Computed values

ZrTi2 [P6/mmm, #191], (10-10) facet, 4.0 Å thick by WC (remark: doubtful: it includes the strain energy of another functional's geometry) => surface formation energy 2.20 J m-2
Li3Mg2 [C2/m, #12], (100) facet, 7.2 Å thick by PBE => surface formation energy 0.79 J m-2
PtNiGe2 [Pmc21, #26], (010) facet, 18.2 Å thick by PBE => surface formation energy 1.56 J m-2
L12 Pd3Sn, (111) facet, 6.9 Å thick by LDA (remark: doubtful: it includes the strain energy of another functional's geometry) => surface formation energy 1.53 J m-2
rock-salt tin selenide [Fm-3m, #225], (110) facet, 12.6 Å thick by rev-vdW-DF2 => surface formation energy 0.43 J m-2
lutetium nitride [Fm-3m, #225], (001) facet, 9.4 Å thick by PBEsol => surface formation energy 1.32 J m-2
ScAlN2 [P4/mmm, #123], (110) facet, 8.6 Å thick by PBEsol => surface formation energy 1.15 J m-2
BaNa2S2 [P-3m1, #164], (11-20) facet, 6.8 Å thick by PBEsol => surface formation energy 0.57 J m-2
β-Sn [I41/amd], (110) surface, 6.3 Å film by WC (remark: doubtful: it includes the strain energy of another functional's geometry) => surface formation energy 0.72 J m-2 [measured: Sn (I41/amd): mean surface energy = 0.68 J/m² (at the melting point)]
nickel monosilicide [Pmmn, #59], (010) facet, 8.1 Å thick by r²SCAN+rVV10 (remark: doubtful: it includes the strain energy of another functional's geometry) => surface formation energy 2.03 J m-2
wurtzite boron phosphide, (11-20) facet, 4.7 Å thick by PET-OMat-S (machine-learned potential) => surface formation energy 1.70 J m-2
alpha-germanium telluride [R3m, #160], (11-20) facet, 8.3 Å thick by PBEsol => surface formation energy 0.32 J m-2
ZrSiTe [P4/nmm], (100) surface, 3.7 Å film by PBE (remark: doubtful: it includes the strain energy of another functional's geometry) => surface formation energy 0.86 J m-2
zinc-blende gallium arsenide, (110) facet, 18.1 Å thick by PBEsol => surface formation energy 0.69 J m-2 [measured: surface energy = 0.86 J/m² (zinc-blende, (110) face)]
rhombohedral bismuth, (0001) facet, 11.6 Å thick by MACE-MPA-0 (machine-learned potential) => surface formation energy 0.16 J m-2 [measured: Bi (phase not stated): mean surface energy = 0.5 J/m² (513 K)]
ruthenium disulfide [Pnnm, #58], (001) facet, 3.6 Å thick by r²SCAN => surface formation energy 1.08 J m-2